Crystal & Symmetry & System & Theory & Bulk modulus [GPa] \\
\hline
Hf3 O1 P1 & Cmcm & - & GGA-PBEsol & 184 \\
NaLiV2S4 & P-3m1 & on the lattice of NaLiTa2S4 & PET-OMAD-S (machine-learned potential) & 56 \\
Mo1 Pt8 V1 & P4/m & - & r²SCAN & 277 \\
MnCo7 & I4/mmm & - & PET-OMat-S (machine-learned potential) & 169 \\